According to HSE06, PdS2O5 (C2/c, No. 15) (+2.4% biaxial strain in the (010) plane) has a computed E_gap of 2.51 eV.

According to TM, NbNi2Si2 (I4/mmm) has a computed E_gap of 0.00 eV.

At the r2SCAN level, Fe5Pt2 (C2/m, No. 12) (on the lattice of Fe5Co2) shows a computed E_gap of 0.00 eV.

At the HSE12 level, Sn5Ge6C (Pm) shows a computed E_gap of 0.00 eV.

At the HSE06 level, Co2NiPt2 (R3m, No. 160) (on the lattice of Co2NiAl2) shows a computed E_gap of 0.00 eV.

According to HSE06+D3, C18H10F2N2 (P2_1/c, No. 14) has a computed E_gap of 2.92 eV.

At the DD-r2SCANH level, SrO (P6_3/mmc, No. 194) (+2% biaxial strain in the (11-20) plane) shows a computed E_gap of 5.48 eV. Measurements on unstrained SrO (Fm-3m) find a band gap of 5.8 eV.

At the DD-RSH-CAM level, CsSbTe2 (R3m, No. 160) (+1.2% shear strain between [0001] and [11-20]) shows a computed E_gap of 1.07 eV.

At the r2SCANh level, Ga2Te3 (I4_1md, No. 109) shows a computed E_gap of 1.65 eV. In the lab, Ga2Te3 (defect zincblende, F-43m) shows a band gap of 1.35 eV.

At the r2SCAN+SOC level, Au2GaPb2 (Cmc2_1, No. 36) (-2.25% uniaxial strain along [100]) shows a computed E_gap of 0.00 eV.

At the HISS+SOC level, Cs2O (R-3m, No. 166) shows a computed E_gap of 2.04 eV. Measurements on Cs2O (phase not stated) find a band gap of 2.0 eV (film, n-doped surface layer).

At the HSE06 level, TaRhCo4 (F-43m, No. 216) shows a computed E_gap of 0.00 eV.

At the HSE06 level, Fr9Bi2Sb (Immm, No. 71) (-0.75% biaxial strain in the (010) plane) shows a computed E_gap of 0.18 eV.

According to r2SCAN, ordered Hf0.5Ti0.5Ag5 (I4/mmm, No. 139) (+1% uniaxial strain along [001], other dimensions held) has a computed E_gap of 0.00 eV.

According to HSE06, IrPt6Ag3 (P3m1, No. 156) has a computed E_gap of 0.00 eV.

According to optB88-vdW, YLuCl2Br4 (C2, No. 5) has a computed E_gap of 3.51 eV.